Calculated properties

Formula & Symmetry & System & Theory & Remark & Result \\
\hline
tetragonal rutile tin dioxide & - & Re at the Sn position, net spin 1 μB at charge +2 and 2 μB at charge +1 & HISS & - & generalized coordinate change ΔQ, charge states +2/+1 1.50 amu^½ Å; largest single-atom relaxation between charge states +2 and +1 0.09 Å \\
β-Si3N4(0001) with 6.0 NH2 and 6.0 NH per nm², after adding 1.3 HF per nm² & - & recoil ejection of HF from the surface, kick along the outward normal to the group HF as a whole, which has no covalent bonds to the surface and whose F lies 0.94 Å below the highest atom, 1.50 nm² cell at 0 K, one trajectory after a recoil of 1.511 eV & r2SCAN molecular dynamics & may be off, as the trajectory didn't conserve energy well & maximum atomic displacement in the slab as the HF clears the surface 1.49 Å \\
monoclinic hafnium dioxide & P21/c & F-Nb pair (F_i–Nb_Hf), charge +1, spin 1/2, about C1 symmetry, nucleus: Hf with 7 O at 2.06 to 2.27 Å and 1 F at 2.23 Å, 2.2 Å from the atom with the most spin & HSE06 hybrid DFT & - & Voronoi spin population of the atom -0.003 electrons; d contribution to the site's PAW-sphere spin magnetisation -0.003 electrons \\
near-interface V_O–S defect in the m-HfO2(001)/a-SiO2 stack & - & 0.7 Å into the monoclinic HfO2 from interface 1 & HSE06 hybrid DFT & one site in one model; the defect moves or rebonds away from this site; its depth differs with its charge & net magnetic moment (spin only) in charge state +6 0.00 μ_B; shortest bond length of the S atom, to O, charge state +6 1.494 Å; partial charge of the sulfur atom from intrinsic atomic orbitals, charge state +6 1.78 e \\
aqueous reaction between the HF2⁻ anion and Si(SiH3)3-H (a cluster analogue of silicon) that breaks the Si–H bond & - & 1 further explicit water, etchant at 1 mol/L, associative path & LC-ωPBE-D3(BJ)/SMD//B3LYP-D4 & this method missed its lab check; with so few waters the separated reactants lie too high, so the etchant seems too reactive & free energy of the pre-reaction complex with respect to the isolated reactants at 25 °C 36.3 kJ/mol; Gibbs free energy of the first transition state (Si-F bond formation) relative to the separated reactants at 25 °C 79.4 kJ/mol; free energy of the adduct intermediate relative to the isolated reactants at 25 °C 75.5 kJ/mol; Gibbs energy ΔG of the post-reactive complex relative to the reactants at infinite separation (25 °C) -20.9 kJ/mol \\
Ir in place of one Al atom in the top plane of the Al-terminated NiAl(100) surface & - & - & BEEF-vdW on rescaled rev-vdW-DF2 geometries & the same calculation in rev-vdW-DF2 missed its lab check on pure metals; the clean slab may be magnetic & Ir_Al defect formation energy with chemical potentials from solid Ir and solid Al -0.04 eV \\
Ru(0001) (clean) & - & band of the symmetric C-H stretch of CH3 bonded to Pt (3 modes per cell) at the reacting site after the step Pt(MeCp)Me3 → C9H15Pt* + H* (Pt(MeCp)Me3 dissociates at a C-H bond of the ring's methyl), 1.0 nm² cell & rev-vdW-DF2 & such values missed their lab check in r2SCAN+rVV10; the product may have lower forms & harmonic freq. (intensity-weighted avg.) 2931 cm⁻¹ \\
tetragonal Nb4N3 & I4/mmm & Zn in solid solution, rich limits set by the pure elements or spontaneous vacancies, ignoring other compounds & RPBE on r2SCAN geometries & not checked against measurements; this route is in doubt & Nb-rich equilibrium activation enthalpy of interstitial diffusion, with its most stable site as the zero of energy 5.09 eV; N-rich equilibrium activation enthalpy of interstitial diffusion, with its most stable site as the zero of energy 6.46 eV \\
inward F diffusion at the ε-TaN(10-11) surface with N termination & - & 1.2 F atoms/nm², from its most stable site up to 2.15 Å deep to that 2.15 to 4.3 Å deep & BEEF-vdW on rescaled rev-vdW-DF2 geometries & not checked against measurements; metastable, as a structure with a displaced host atom lies lower; the saddle leads to a state with a displaced host atom; not the effective barrier, as the route passes a lower minimum that would trap the atom & E_TS − E_IS without zero-point energy 2.08 eV \\
amorphous ternary oxide containing indium and zinc in a mole ratio of 1 to 1 & - & O atom (bonded to 3 In and 1 Zn; 2.61 Å from the defect) at an O vacancy (charge +2; the missing O was bonded to 4 In; nearest metals In at 2.6 Å, In at 2.7 Å, In at 2.7 Å, In at 2.8 Å and Zn at 3.4 Å) & r2SCAN meta-GGA & not checked against measurements; a learned potential made the glass; includes a lasting rearrangement of the glass; without the cell's charged background, about 0.2 eV higher per unit of positive charge; with the core hole its sign may differ & initial-state O 1s binding energy relative to the average for oxygen in the defect-free film 0.56 eV; initial-state oxygen 1s core-electron binding energy minus that of the same atom without the defect 0.12 eV \\
tetragonal germanium oxide & - & Cd substituting for Ge (Cd_Ge), charge 0, spin 1, about D2h symmetry, nucleus: Ge with 6 O at 1.84 to 1.93 Å, 2.94 Å from the atom with the most spin, mean of 2 alike & HSE06 hybrid DFT & the isotropic part lacks core polarization & ⁷³Ge hyperfine principal value A_1 (ordered by increasing magnitude) 7.31 MHz; intermediate-magnitude principal value of the ⁷³Ge hyperfine tensor 7.35 MHz; ⁷³Ge principal hyperfine coupling constant (largest in magnitude) 7.36 MHz \\
cubic BAs & F-43m & Mn on B's site, net spin 3 μB at charge +1 and 4 μB at charge 0 & r2SCAN meta-GGA & may be a broken-symmetry spin state; such values missed their lab check & photoluminescence linewidth at 0 K for recombination of a conduction-band electron with the defect in charge state +1 0.09 eV \\
amorphous InGaZnO4 cooled from the melt at 3 K/ps & - & O atom (bonded to 2 Ga and 2 Zn; 3.10 Å from the defect) at an O vacancy (charge 0; the missing O was bonded to 2 In and 1 Ga; nearest metals In at 1.4 Å, In at 2.3 Å, Ga at 2.4 Å, In at 3.1 Å and Zn at 3.2 Å) & LAK on r2SCAN geometries & such values missed their lab check; a learned potential made the glass & ¹⁷O C_Q 2.55 MHz \\
Sc/Mo co-doped tetragonal HfO2 (P42/nmc) with 6.25% Sc and 3.12% Mo on the cation sites & - & stress-free, one quasi-random Hf29Sc2MoO64 cell & DFT-LDA & the same calculation in r2SCAN+rVV10 missed its lab check & total energy relative to the ferroelectric orthorhombic phase (Pca21) 52.6 meV per formula unit \\
α-cristobalite SiO2(101) with single silanols (one OH per surface Si) at 4.9 per nm² & - & reaction O-Co(iPr-amd)* + HCOOH → O-Co(O2CH)* + HiPr-amd (co-reactant's ligand exchange; following O-H* + Co(iPr-amd)2 → O-Co(iPr-amd)* + HiPr-amd; the grafted Co is bonded to one O and one OH of the surface; iPr-amd = N,N'-diisopropylacetamidinato), 1.63 nm² cell & r2SCAN+rVV10 & the reference surface isn't in its lowest form; the reference surface relaxed to a lower form & transition-state interatomic distance of the H–N bond made in the reaction 1.64 Å; transition-state interatomic distance of the Co–O bond made in the reaction 2.88 Å; transition-state interatomic distance of the O–H bond broken in the reaction 1.03 Å; TS bond length of the shorter of the two Co–N bonds that are cleaved 2.04 Å; transition-state interatomic distance of the Co–N bond broken in the reaction, larger of two values 2.06 Å; lower bound on ν‡ (imaginary mode, absolute value) 53 cm⁻¹ \\
gaseous AlMe2(GeH3) & - & name: (germyl)dimethylaluminium & binary-encounter-Bethe (BEB) theory on Hartree-Fock orbitals with an ωB97M-V threshold & this method missed its lab check & peak value of the total electron ionisation cross-section Q_ion 14.0 Å² \\
orthorhombic Hf0.5Zr0.5O2(100) on amorphous SiO2 & - & Zr atom (bonded to 6 O at 2.08 to 2.23 Å and 1 Cl at 2.52 Å; bonded to the added Cl; 1.5 Å into the orthorhombic Hf0.5Zr0.5O2 from the interface) at an O vacancy with added Cl (charge -1; 0.1 Å into the amorphous SiO2 from the interface) in a stack & PBEsol ΔSCF on HSE06 geometries & atoms' shifts narrowly missed their lab check; one small model of the interface; the alloy is an ordered stand-in; includes a wider rearrangement of the stack; atoms move off their sites & Zr 3d binding energy shift with respect to the same atom without the defect -0.30 eV; Zr 3d core-level shift in the initial-state approximation, with respect to the same atom in the absence of the defect -0.23 eV; final-state contribution to the Zr 3d core-level shift relative to the same atom without the defect -0.07 eV \\
alpha-aluminium oxide & R-3c & Tc substituting for Al (Tc_Al), charge +3, spin 1/2, about C1 symmetry, nucleus: Al with 6 O at 1.81 to 2.08 Å, 3.61 Å from the atom with the most spin & r2SCAN on HSE06 geometries & - & ²⁷Al C_Q 4.43 MHz; Voronoi spin population of the atom 0.005 electrons \\
4H-SiC & P63mc & Mn on Si's site, 4H polytype, quasi-cubic (k) Si site, charge -1, 4 unpaired electrons, no free-carrier scattering, 1e20 defects/cm³ & r2SCAN + T-matrix and Boltzmann transport & this method missed its lab check on dopants that give free carriers; the defect's scattering is probably a little low; leaves out scattering by the defect's spin or reorientation; rough, as its electronic state depends on the k-points; sensitive to a small gap between the defect's levels & phonon thermal conductivity normal to the c-axis at 300 K 179 W/(m·K); phonon thermal conductivity parallel to the c-axis at T = 300 K 151 W/(m·K) \\
clean wurtzite ZnO(10-10) slab & - & ordered monolayer of the carboxylic acid C13H26O2 (R-COOH → RCOO* + H*, R = dodecyl, H* on a surface anion), 3.98 molecules per nm², 2 per cell & optB88-vdW on rev-vdW-DF2 geometries & not checked against measurements & energy change per molecule on reaction of the gas with the uncoated surface (negative if energy is released) -3.49 eV \\
interstitial hydrogen in amorphous Ga2O3 & - & Fermi level at the conduction band minimum, against ½H2 & DD-PBE0 & a learned potential made the glass; the activation energy is too high, to judge by measurements & standard deviation across samples of the minimum formation energy plus long-range diffusion barrier, charge +1 0.14 eV \\
amorphous ternary oxide containing indium and zinc in a mole ratio of 2 to 1 & - & O atom (neighbours In at 2.07 Å (which has 5 O), In at 2.10 Å (5 O), In at 2.13 Å (5 O); 2.63 Å from the defect) at an O vacancy (charge 0; the missing O was bonded to 3 In and 1 Zn; nearest metals In at 1.6 Å, In at 2.1 Å, In at 2.4 Å, Zn at 2.7 Å and In at 3.7 Å) & r2SCAN with half a core hole & such values missed their lab check; a learned potential made the glass; it may ionize in a larger cell & oxygen K-edge absorption threshold shift ΔE relative to the same atom in the absence of the defect -0.03 eV; shift in the center of gravity of the O K-edge absorption relative to the same atom without the defect 0.02 eV \\
otherwise clean InN(11-20) & - & reaction CH3* → CH2* + H* (decomposition of an adsorbed fragment; the group's H moves to a surface N atom that is three or more bonds from its site, and its C atom bonds to a surface In atom that is two bonds from its site) at two bonded surface atoms (In-CH3 and N-H), 1.40 nm² cell & HSE06-D3(BJ)//r2SCAN+rVV10 & not checked against measurements & Δ_rE 0.81 eV \\
the gas-phase oxygen transfer MoBr4 + N2O → MoOBr4 + N2 & - & - & r2SCAN-D4//ωB97X-D3(BJ) & the same calculation in ωB97M-V missed its lab check on transition metals' reaction enthalpies & ΔH_rxn at 298 K -254.3 kJ/mol \\